Simulation summary

Formula & Symmetry & System & Functional & Remark & Result \\
\hline
Y2BiSbTe6 & Pm & - & DFT (r2SCAN) & - & calculated band-gap energy 0.7 eV \\
LaLuPt2 & Amm2, #38 & - & hybrid DFT (HSE06) & - & density of states within about 0.2 eV of the Fermi energy 0.496 states/eV per atom; average vF 5.580 10⁵ m/s; Voigt–Reuss–Hill shear modulus 31.60 GPa; E_Hill 85.63 GPa; Poisson's ratio νH in the Hill approximation 0.355; longitudinal acoustic velocity (polycrystalline average) 3.336 km s⁻¹ \\
MgCd4Te2Se3 & P1, #1 & - & DFT-PBEsol & - & calculated band-gap energy 0.8 eV \\
La2Pb2S3OCl2 & Pm, #6 & - & DFT-PBEsol & doubtful: the cell and its end members may not have kept one structure & ΔH_mix relative to LaPbO2Cl (P21/m) and LaPbS2Cl (P21/m) 15.22 meV per atom \\
Cs2B2ZrO6 & R-3m & - & DFT-PBEsol & doubtful: it relaxed to a cell whose proportions differ from the given one's by over 8% & c13 21.64 GPa; c33 22.73 GPa; c44 20.52 GPa; Poisson's ratio νH in the Hill approximation 0.207; longitudinal acoustic velocity (polycrystalline average) 4.411 km s⁻¹; aggregate shear-wave velocity VS 2.681 km s⁻¹ \\
Mg5HgSe4Te2 & P3m1, #156 & - & DFT-PBEsol & - & Debye temperature ΘD from the average sound velocity 190.2 K \\
YIn5Bi2O14 & C2/m, #12 & - & hybrid DFT (HSE06) & - & calculated band-gap energy 1.7 eV \\
Cs2PbCl4Br2 & I4/mmm, #139 & constrained to the Cs2GeCl4Br2 lattice & AM05 & - & calculated Eg^dir 1.006 eV \\